DFT results

Compound, Symmetry, System, Functional, Remark, Smallest-magnitude principal value of the ¹⁴N hyperfine tensor [MHz], Intermediate-magnitude principal value of the ¹⁴N hyperfine tensor [MHz], Largest-magnitude principal component of the nitrogen-14 hyperfine interaction [MHz], Core contribution to A_iso(¹⁴N) [MHz]
AlN, -, "Zn-Ga pair (Zn_Al–Ga_Al), charge +1, spin 1, about Cs symmetry, nucleus: N with 2 Al at 1.90 Å, 1 Ga at 1.98 Å and 1 Zn at 2.11 Å, 3.25 Å from the atom with the most spin", HSE06 hybrid DFT, -, -4.44, -5.78, 34.1, -13.7
GaN, -, "P-B pair (P_N–B_Ga), charge +1, spin 1/2, about Cs symmetry, nucleus: N with 1 B at 1.57 Å and 3 Ga at 2.02 to 2.05 Å, 2.83 Å from the atom with the most spin, mean of 2 alike", HSE06 hybrid DFT, this charge is never the stable one, 5.61, 5.69, 20.8, -5.10
BN, F-43m, "H-Mg pair (H_i–Mg_B), charge +1, spin 1/2, about Cs symmetry, nucleus: N with 4 B at 1.55 to 1.57 Å, 2.36 Å from the atom with the most spin, mean of 2 alike", HSE06 hybrid DFT, probably depends on the cell's size, -0.29, -0.34, 11.6, -3.90